Calculated properties

Within DFT (r2SCAN), Y2CoGa3 [#8] is found to have an E_f of -0.58 eV per atom.

TlGeBrF6 [P1] was studied in DFT (r2SCAN), where its E_f equals -2.10 eV per atom.

Within r2SCAN+rVV10, C8H4CuN2O4 [#62] is found to have an E_f of -0.26 eV per atom.

Within r2SCAN+rVV10, Cs2SrInSb2 [#72] is found to have an E_f of -0.70 eV per atom.

Within DFT (r2SCAN), ScGaGe2 [#139] is found to have an E_f of -0.32 eV per atom.

Within DFT (r2SCAN), CaMg2RuH8 [#164] is found to have an E_f of -0.47 eV per atom.

Within DFT (r2SCAN), Ca2BiIrO6 [#148] is found to have an E_f of -1.89 eV per atom.

Within r2SCAN+rVV10, BaRhSb2 [#63] is found to have an E_f of -0.89 eV per atom.

Ta2PtSe4S2 [#12] was studied in r2SCAN+rVV10, where its E_f equals -0.86 eV per atom.

Within r2SCAN+U, CaCoSi4O10 [Ccce] is found to have an E_f of -2.94 eV per atom.

C18H22CuN4O6 [#2] was studied in r2SCAN+rVV10, where its E_f equals -0.32 eV per atom.

TiNiAs [P-62m] was studied in DFT (r2SCAN), where its E_f equals -0.80 eV per atom.

Ni4Sn3Sb [#25] was studied in DFT (r2SCAN), where its E_f equals -0.24 eV per atom.

Within DFT (r2SCAN), NiRh5Zn2B2 [#127] is found to have an E_f of -0.32 eV per atom.

Within DFT (r2SCAN), Ni2RhPt [P4/mmm] is found to have an E_f of -0.05 eV per atom.

CsBiUO6 [#74] was studied in DFT (r2SCAN), where its E_f equals -2.21 eV per atom.

Pt12InSn3 [#123] was studied in DFT (r2SCAN), where its E_f equals -0.41 eV per atom.

Within DFT (r2SCAN), CaIrCu [#74] is found to have an E_f of -0.37 eV per atom.

Within DFT (r2SCAN), Ti2TaRu5B2 [P4/mbm] is found to have an E_f of -0.64 eV per atom.

Within DFT (r2SCAN), SnTa3S8 [#186] is found to have an E_f of -0.96 eV per atom.

Within DFT (r2SCAN), CaNi2Cu [#166] is found to have an E_f of -0.12 eV per atom.

HfTi2Ru [Immm] was studied in DFT (r2SCAN), where its E_f equals -0.43 eV per atom.

Within r2SCAN+rVV10, Rb2CaCd2Te4 [#12] is found to have an E_f of -1.14 eV per atom.

Within r2SCAN+U, MgFeAl6Si2O12(BO3)2 [Pmc21] is found to have an E_f of -3.11 eV per atom.

Mg3Bi [#221] was studied in DFT (r2SCAN), where its E_f equals -0.11 eV per atom.

Within DFT (r2SCAN), DyTi2Ga4 [I4/mmm] is found to have an E_f of -0.61 eV per atom.

Within r2SCAN+rVV10, CsLi2Cd2Cl7 [#139] is found to have an E_f of -1.83 eV per atom.

SrPd5Sb2 [#71] was studied in DFT (r2SCAN), where its E_f equals -0.58 eV per atom.

Within DFT (r2SCAN), KPbBrF2 [Cmcm] is found to have an E_f of -2.35 eV per atom.

Within DFT (r2SCAN), Zr5Sn3Te [P63/mcm] is found to have an E_f of -0.69 eV per atom.

C15H11ClO4 [#4] was studied in r2SCAN+rVV10, where its E_f equals -0.26 eV per atom.

Within DFT (r2SCAN), Sr3Ag2In3 [Cmcm] is found to have an E_f of -0.45 eV per atom.